Calculated properties

Crystal, Symmetry, experiment, Method, Result
tetragonal LaCu2O4, I41/a, -, r2SCAN shifted to the HSE06 gap, static index of refraction (electronic only) 2.60; high-frequency dielectric constant 6.77; index of refraction n for 589 nm light 2.91; long-wavelength refractive-index anisotropy 0.611; birefringence at 589 nm 1.631; direct absorption edge (α = 1 μm⁻¹) 1.77 eV
CaSc2Te4, Cmcm, -, r2SCAN+rVV10 shifted to the HSE06 gap, static index of refraction (electronic only) 3.11; high-frequency dielectric constant 9.69; index of refraction n for 589 nm light 3.91; long-wavelength refractive-index anisotropy 0.077; birefringence at 589 nm 0.314; direct absorption edge (α = 1 μm⁻¹) 1.38 eV
orthorhombic Ba2UO3N, Immm, -, r2SCAN shifted to the HSE06 gap, static index of refraction (electronic only) 2.09; high-frequency dielectric constant 4.36; index of refraction n for 589 nm light 2.14; long-wavelength refractive-index anisotropy 0.196; birefringence at 589 nm 0.221; Vd 29
orthorhombic C20H10N4O4, Cmce, -, r2SCAN+rVV10 shifted to the HSE06 gap, static index of refraction (electronic only) 1.86; high-frequency dielectric constant 3.45; index of refraction n for 589 nm light 1.92; long-wavelength refractive-index anisotropy 0.372; birefringence at 589 nm 0.423; direct absorption edge (α = 1 μm⁻¹) 3.41 eV
monoclinic C13H9CoNO5, C2/c, -, r2SCAN+rVV10 shifted to the HSE06 gap, static index of refraction (electronic only) 1.74; high-frequency dielectric constant 3.01; index of refraction n for 589 nm light 1.78; long-wavelength refractive-index anisotropy 0.115; birefringence at 589 nm 0.134; Vd 19
Ti2O3, C2/m, "Ti2O3 (R-3c): electronic permittivity 27.7 (along c, IR reflectance oscillator fit)", r2SCAN+U shifted to the HSE06 gap, static index of refraction (electronic only) 2.27; high-frequency dielectric constant 5.15; index of refraction n for 589 nm light 2.47; long-wavelength refractive-index anisotropy 0.078; birefringence at 589 nm 0.126; direct absorption edge (α = 1 μm⁻¹) 2.16 eV
monoclinic Na2CoPd2O6, C2/m, -, r2SCAN+U shifted to the HSE06 gap, static index of refraction (electronic only) 2.45; high-frequency dielectric constant 6.01; index of refraction n for 589 nm light 2.76; long-wavelength refractive-index anisotropy 0.434; birefringence at 589 nm 0.612; direct absorption edge (α = 1 μm⁻¹) 2.24 eV
trigonal CaAlIO6, P-31c, -, r2SCAN shifted to the HSE06 gap, static index of refraction (electronic only) 1.78; high-frequency dielectric constant 3.15; index of refraction n for 589 nm light 1.80; long-wavelength refractive-index anisotropy 0.049; birefringence at 589 nm 0.053; Vd 50
tetragonal Ba3In2O6, I4/mmm, -, r2SCAN shifted to the HSE06 gap, static index of refraction (electronic only) 1.99; high-frequency dielectric constant 3.97; index of refraction n for 589 nm light 2.07; long-wavelength refractive-index anisotropy 0.030; birefringence at 589 nm 0.044; direct absorption edge (α = 1 μm⁻¹) 2.85 eV
Sr2ZnSbN, P21/m, -, r2SCAN+rVV10 shifted to the HSE06 gap, static index of refraction (electronic only) 2.82; high-frequency dielectric constant 7.97; index of refraction n for 589 nm light 3.43; long-wavelength refractive-index anisotropy 0.425; birefringence at 589 nm 0.881; direct absorption edge (α = 1 μm⁻¹) 1.91 eV
monoclinic RbLiSiAs2, C2/m, -, r2SCAN+rVV10 shifted to the HSE06 gap, static index of refraction (electronic only) 2.77; high-frequency dielectric constant 7.65; index of refraction n for 589 nm light 2.96; long-wavelength refractive-index anisotropy 0.417; birefringence at 589 nm 0.375; direct absorption edge (α = 1 μm⁻¹) 0.89 eV
trigonal Rb3Sb2Br9, P-3m1, -, r2SCAN+rVV10 shifted to the HSE06 gap, static index of refraction (electronic only) 2.18; high-frequency dielectric constant 4.76; index of refraction n for 589 nm light 2.46; long-wavelength refractive-index anisotropy 0.013; birefringence at 589 nm 0.031; direct absorption edge (α = 1 μm⁻¹) 2.37 eV
trigonal TlInPaBr6, P-31c, -, r2SCAN+rVV10 shifted to the HSE06 gap, static index of refraction (electronic only) 1.87; high-frequency dielectric constant 3.48; index of refraction n for 589 nm light 1.91; long-wavelength refractive-index anisotropy 0.070; birefringence at 589 nm 0.077; Vd 28
orthorhombic KSr2UO5, Immm, -, r2SCAN+U shifted to the HSE06 gap, static index of refraction (electronic only) 1.85; high-frequency dielectric constant 3.41; index of refraction n for 589 nm light 1.88; long-wavelength refractive-index anisotropy 0.075; birefringence at 589 nm 0.081; Vd 34
rhombohedral RbLi6TaO6, R-3m, -, r2SCAN shifted to the HSE06 gap, static index of refraction (electronic only) 1.80; high-frequency dielectric constant 3.22; index of refraction n for 589 nm light 1.82; long-wavelength refractive-index anisotropy 0.036; birefringence at 589 nm 0.039; Vd 44
triclinic NpSe2BrCl, P-1, -, r2SCAN+rVV10 shifted to the HSE06 gap, static index of refraction (electronic only) 2.40; high-frequency dielectric constant 5.76; index of refraction n for 589 nm light 2.29; long-wavelength refractive-index anisotropy 0.184; birefringence at 589 nm 0.670; direct absorption edge (α = 1 μm⁻¹) 1.64 eV
orthorhombic MgCd2O3, Cmc21, -, r2SCAN shifted to the HSE06 gap, static index of refraction (electronic only) 1.96; high-frequency dielectric constant 3.86; index of refraction n for 589 nm light 2.14; long-wavelength refractive-index anisotropy 0.005; birefringence at 589 nm 0.023; direct absorption edge (α = 1 μm⁻¹) 2.29 eV
monoclinic V3O4F2, C2/m, -, r2SCAN+U shifted to the HSE06 gap, static index of refraction (electronic only) 2.37; high-frequency dielectric constant 5.60; index of refraction n for 589 nm light 3.10; long-wavelength refractive-index anisotropy 0.472; birefringence at 589 nm 1.333; direct absorption edge (α = 1 μm⁻¹) 2.03 eV
Ti2IBrCl2, Pmn21, -, r2SCAN+U+rVV10 shifted to the HSE06 gap, static index of refraction (electronic only) 1.96; high-frequency dielectric constant 3.85; index of refraction n for 589 nm light 2.04; long-wavelength refractive-index anisotropy 0.100; birefringence at 589 nm 0.165; direct absorption edge (α = 1 μm⁻¹) 2.71 eV
Ta3O7F, Cmmm, -, r2SCAN shifted to the HSE06 gap, static index of refraction (electronic only) 2.17; high-frequency dielectric constant 4.71; index of refraction n for 589 nm light 2.24; long-wavelength refractive-index anisotropy 0.162; birefringence at 589 nm 0.175; Vd 23
rhombohedral Ag4AuBr5, R3m, -, r2SCAN+rVV10 shifted to the HSE06 gap, static index of refraction (electronic only) 2.25; high-frequency dielectric constant 5.06; index of refraction n for 589 nm light 2.05; long-wavelength refractive-index anisotropy 0.356; birefringence at 589 nm 0.081; direct absorption edge (α = 1 μm⁻¹) 1.17 eV
orthorhombic CoCrO4, Pnma, -, r2SCAN+U shifted to the HSE06 gap, static index of refraction (electronic only) 2.31; high-frequency dielectric constant 5.32; index of refraction n for 589 nm light 2.51; long-wavelength refractive-index anisotropy 0.160; birefringence at 589 nm 0.173; direct absorption edge (α = 1 μm⁻¹) 2.53 eV
trigonal Rb3MgCd2F9, P-3m1, -, r2SCAN shifted to the HSE06 gap, static index of refraction (electronic only) 1.49; high-frequency dielectric constant 2.21; index of refraction n for 589 nm light 1.50; long-wavelength refractive-index anisotropy 0.001; birefringence at 589 nm 0.001; Vd 88
RbInSiO4, P31c, -, r2SCAN shifted to the HSE06 gap, static index of refraction (electronic only) 1.61; high-frequency dielectric constant 2.59; index of refraction n for 589 nm light 1.63; long-wavelength refractive-index anisotropy 0.037; birefringence at 589 nm 0.041; Vd 47